First-principles data

1. wurtzite ZnO, Ga_Zn–V_Zn pair, net spin moment: 2 μB for charge +1, 1 μB for charge 0: DD-r2SCAN (remark: such values missed their lab check) vertical emission energy for radiative electron capture at charge state +1 1.42 eV, vertical absorption energy for exciting an electron from the defect at charge 0 to the conduction band 3.16 eV, photon energy of vertical emission on hole capture at charge 0, if radiative 0.19 eV, E_abs for hole photoemission to the valence band from q = +1 (vertical) 1.92 eV